Calculated properties

surface reaction CH3N* → CH3* + N* over θ-CuAl2(101) (Al/Cu termination); harmonic transition-state theory on rev-vdW-DF2 (remark: this method missed its lab check on barriers; the surface itself rearranges; a lower minimum than the products' lies just after the saddle); log10 of the reverse rate coefficient in s⁻¹ per surface site at 300 °C, for unit coverages of the reacting species: -7.7
HF-mediated cleavage, with HCl, of the Si–N bond in the SiO_xN_y cluster Si(OSiH3)2(NH2)–NHSiH3 in aqueous solution, microsolvated by 3 additional H2O, c(preassociated etchant) = 1 mol/L, associative path; ωB97M-V/SMD//B3LYP-D4 (remark: this method missed its lab check; probably overstates the barrier, as another protonated group would leave first; another path, with a much lower barrier, may be taken instead; ωB97M-V's Si-N barriers are far below those from measured etch rates); maximum Gibbs energy rise from the reactants or any minimum to a later transition state at 25 °C: 33.7 kJ/mol; common logarithm of the transition-state theory (TST) rate per bond per second with 1 molar pre-associated etchant at 25 °C: 6.9
the gas-phase ion-pair formation e⁻ + HfF2(NMe2) → HfF2⁻ + NMe2⁺ (rearranged) + e⁻; ωB97M-V//ωB97X-D3(BJ) (remark: not checked against measurements); minimum energy thermochemically required for the reaction at 0 K: 8.76 eV
h-BN, Si–O complex (Si_B–O_N), at the measured lattice, charge -1, spin 1/2, about C1 symmetry, nucleus: B with 3 N at 1.43 to 1.46 Å, 2.98 Å from the atom with the most spin; r2SCAN on HSE06 geometries (remark: this charge is never the stable one); e²qQ/h for ¹¹B: 3.64 MHz; site spin magnetisation (Voronoi-cell integration): 0.048 electrons
aluminum solute at the Σ9 (114)[1-10] coincidence-site-lattice symmetric tilt boundary in bcc tungsten, 1 solute atom per 0.85 nm²; r2SCAN (remark: only its sign was checked against measurements); Rice-Wang change in cleavage work per impurity atom (negative when embrittling), impurity left in place on cleavage: -1.15 eV; Δ(2γ_int), solute left at its as-cleaved site: -0.22 J/m^2
aqueous-phase redox equilibrium [VOF(OH)(H2O)3]⁺ + e⁻ ⇌ [VOF(OH)(H2O)3]⁰; PBE0-D3(BJ)/SMD//B3LYP-D4 with 12 explicit outer waters (remark: the method's mean absolute error on like measurements is 0.19 V; a structure keeps a stray imaginary mode); standard electrode potential vs SHE: 0.99 V
gadolinium replacing hafnium paired with a vacancy of oxygen at the 180-degree domain wall on (100) in polar orthorhombic (Pca21) HfO2, tetragonal-reversed, polar-in-register wall, charge +1, positions (0, 0, 0) and (0.25, -0.25, 0.25) of the non-polar parent unit cell, 3-fold coordinated O, one defect every 51 Å² of wall; r2SCAN on r2SCAN+rVV10 geometries (remark: not checked against measurements; the wall slides freely from some places; uncorrected for its images' field, which can attract the wall); domain-wall binding energy of the defect (positive = bound): 1.432 eV
Al_6 adsorbed on pristine rutile TiO2(110), lowest-energy geometry found, no chemical reaction with the support; rev-vdW-DF2 (remark: the same calculation in r2SCAN+rVV10 missed its lab check; an atom lies within the surface; a much lower form counts as reacted only by a slightly stretched bond; includes the cost of raising sunken adatoms to the surface; the intact adatom is only metastable; rests on an intact structure that is metastable against reacting with the surface; the program warned about an electronic state; depends on the slab's thickness); cluster binding energy per atom vs. separated adatoms on the surface (positive = bound): -1.10 eV
H diffusion into the Rh(100) surface, 15.5 at./nm² of adsorbed H (9 per simulation cell), surface-to-subsurface migration of the weakest-bound atom between its most stable sites, final depth up to 2.15 Å, others as surface spectators; r2SCAN+rVV10 on rescaled rev-vdW-DF2 geometries (remark: not checked against measurements); overall ΔE‡ (no ZPE correction): 0.91 eV
Pt2Si (space group I4/mmm), free-standing 0.61 nm thick (112) film, 3 atomic layers, 300 K, current along [11-1]; PBEsol on rescaled r2SCAN geometries (remark: not checked against measurements); width-normalised Sharvin conductance GSh/W: 5.59 G₀/nm; ballistic electrical conductance divided by cross-section area: 0.712 ×10¹⁵ S/m²; Sharvin conductance per unit area relative to the bulk value: 0.876; conductivity relative to bulk at the same constant relaxation time: 0.826
stibnite Sb2S3 (space group Pnma), K on Sb's site, on the 4c site with 6 S neighbours at a mean 2.84 Å; HSE06 (remark: a further charge may be stable); most positive stable charge state: 0.00 e; q_min (lowest stable charge state): -2 e
gallium phosphide (GaP), Zn–Zn complex (Zn_Ga–Zn_Ga), charge -1, spin 1/2, about C2v symmetry, nucleus: Zn with 4 P at 2.35 to 2.39 Å, part of the defect, 2.39 Å from the atom with the most spin, mean of 2 alike; HSE06 (remark: probably depends on the cell's size); eQV_zz/h (⁶⁷Zn): 11.1 MHz; η: 0.50; site spin magnetisation (Voronoi-cell integration): 0.034 electrons; l = 0 projected spin population in the atom's PAW sphere: -0.003 electrons; p contribution to the site's PAW-sphere spin magnetisation: 0.015 electrons; d-projected spin magnetization within the atom's PAW sphere: 0.011 electrons
ruthenium substituting for silicon at the (211) twin boundary in C11b WSi2, 1 solute atom per 0.85 nm²; RPBE (remark: not checked against measurements); Rice-Wang change in cleavage work per impurity atom (negative when embrittling), impurity left in place on cleavage: 1.35 eV
the reaction CH2C(O)CCHC* + O* → CHC(O)CCHC* + OH* on Ir(100); harmonic transition-state theory on RPBE//rev-vdW-DF2 (remark: a lower path, on which other bonds change too, may exist); 200 °C forward rate constant per site at unit coverages, log10(k/s⁻¹): 4.5; 300 °C forward rate constant per site at unit coverages, log10(k/s⁻¹): 6.1; 400 °C forward rate constant per site at unit coverages, log10(k/s⁻¹): 7.2; log10 of the reverse rate coefficient in s⁻¹ per surface site at 300 °C, for unit coverages of the reacting species: 0.6
solid Al2(hmds)2(Me)2(NH2)2, molecular solid in P21/c, primitive cell of 2 formula units, assumed to pack like the corresponding gallium compound; rev-vdW-DF2 (remark: this method missed its lab check on differences between like compounds; melting and decomposition are ignored; this method overstates metal-organics' vapor pressures, on average over tenfold; a very soft mode may overstate the entropy and pressure; this functional's sublimation energies depend on the pseudopotentials); log10 of the vapor pressure in Pa at 25 °C: -7.1; log10 of the vapor pressure in Pa at 125 °C: -0.3; log10 of the vapor pressure in Pa at 175 °C: 1.9; log10 of the vapor pressure in Pa at 225 °C: 3.6; equilibrium sublimation temperature at p = 1 Torr: 454 K
β-Ga2O3 (space group C2/m), Co on Ga's site, on the Ga site with 6 O neighbours at a mean 2.00 Å, net spin 2 μB at charge 0 and 3 μB at charge -1, in a metastable form at charge 0; HSE06 + one-dimensional multiphonon theory (remark: a lower electronic state was found; the host also self-traps holes; from an extrapolated curve; other routes probably dominate; such values missed their lab check badly, and real capture can be far faster); σp(T = 300 K) for direct multiphonon capture of a hole at a defect of charge -1: 1.5e-16 cm²; σp(T = 150 K) for direct multiphonon capture of a hole at a defect of charge -1: 1.1e-16 cm²; σp(T = 450 K) for direct multiphonon capture of a hole at a defect of charge -1: 2.7e-16 cm²; hole capture coefficient Cp at 300 K by direct multiphonon capture, initial charge state -1: 8.8e-10 cm³/s; thermal activation energy of σp near 300 K, hole capture by the defect in charge state -1: 0.03 eV